DFT results

Compound	Case	Theory	Remark	Result
bilayer of GaSe-type GaInS2 (S-In-Ga-S from the bottom) on GaSe-type GaInS2 (S-Ga-In-S from the bottom) in AbbA CbbC stacking	sites lettered from the bottom, anions in capitals	optB86b-vdW	not checked against measurements	E − E(AbbA BaaB) 1.58 meV per unit cell; van der Waals gap (distance between facing atomic planes) 3.000 Å; frequency of the shearing vibration between rigid layers 14.7 cm-1; layer-breathing mode (LBM) frequency for rigid layers 26.8 cm-1
bilayer of GaSe-type In2SeTe (Se-In-In-Te from the bottom) on GaSe-type In2SeTe (Te-In-In-Se from the bottom) midway between AbbA BaaB and AbbA CbbC stacking	sites lettered from the bottom, anions in capitals	HSE06-D3(BJ) on r²SCAN+rVV10 geometries	not checked against measurements; sensitive to the layer spacing, which this method didn't relax	E − E(AbbA BaaB) 27.88 meV per unit cell